Computed values

clean Ru(0001), reaction Hf(NMe2)4 → C8H23HfN4* + H* (by C-H scission; Hf(NMe2)4 = tetrakis(dimethylamido)hafnium) at a full inhibitor layer of methanesulfonic acid (bound by MeSO3H → CH3SO3* + ½ H2; 5.7 per nm²), supercell area of 1.57 nm²; r²SCAN+rVV10 (remark: an inhibitor lifts off the surface, over an unknown barrier; includes a rearrangement of the surface; the inhibitors move aside, over an unknown barrier); Bader charge of the reacting Ru atom at the transition state 0.04 e; Bader charge of the reacting C atom at the transition state 0.60 e; Bader charge of the reacting H atom at the transition state -0.12 e